Simulation summary

harmonic transition-state theory on r2SCAN+rVV10//rev-vdW-DF2 run on the reaction MoH2(EtCp)2* → MoH2(EtCp)* + (EtCp)* on Mo(110) precovered with 1.7 (EtCp) per nm², 1.75 nm² cell (remark: the same calculation in rev-vdW-DF2 missed its lab check on clean surfaces' barriers; only an estimate, as no saddle converged; may be too fast, as any rise to the separated fragments isn't counted) finished: log10 of the reactive sticking coefficient at 300 °C, neglecting site blocking by the layer = 0.0